formula & space group & functional & remark & elastic stiffness constant C$_{11}$ [GPa] & elastic stiffness constant C$_{12}$ [GPa] & elastic stiffness constant C$_{13}$ [GPa] & elastic stiffness constant C$_{33}$ [GPa] & elastic stiffness constant C$_{44}$ [GPa] \\
\hline
Ca2HgP2 & I4/mmm & PBEsol+D3 & - & 81.88 & 35.31 & 5.67 & 113.7 & -3.26 \\
LaTi2GaC & P4/mmm & HSE06 & doubtful & 135.0 & 151.1 & 15.51 & 211.3 & 4.62 \\